First-principles data

compound & case & theory & remark & net Al growth per cycle at 200 °C [atoms/nm²] & net Ir growth per cycle at 200 °C [atoms/nm²] & net Al growth per cycle at 300 °C [atoms/nm²] & net Ir growth per cycle at 300 °C [atoms/nm²] \\
\hline
thermal ALD of IrAl on Al/Ir-terminated IrAl(110) from Ir(EtCp)(cod), then Al(C2H5)3 & doses: 10 Pa for 2 s then 100 Pa for 10 s, with 5 s purges, cod: 1,5-cyclooctadiene & a mean-field microkinetic model on optB88-vdW//rev-vdW-DF2 (worse than guessing on published processes) & this model missed its lab check; the model has no sink for the precursor's carbon, so any that stays limits growth; no growth of IrAl, with solid C favoured; that may be false, as this functional puts deposition too far uphill; not yet steady & 0.00 & 0.00 & 0.0081 & 0.00 \\